Computed values

PbGeO4 [No. 65]; DFT-r2SCAN (remark: doubtful: it includes the strain energy of another functional's geometry); formation energy -1.29 eV/atom
TiSn2S6, sheet, +0.75% biaxial strain in its plane; DFT-PBEsol; mean distance to the nearest neighbour 2.496 Å; height between the outermost atoms 2.941 Å; shortest distance from Ti to its first shell of neighbours 2.448 Å; longest distance from Ti to its first shell of neighbours 2.472 Å